[r2SCAN meta-GGA] β-magnesium molybdate, Na_Mg defect (site 1 of 2), 1 in every 8 substituted: length of lattice vector a = 10.16 Å, b-axis length = 9.541 Å, lattice parameter c = 7.021 Å, average of the 6 shortest interatomic distances from the doping site = 2.314 Å, relative change in mean atomic volume = 0.941 %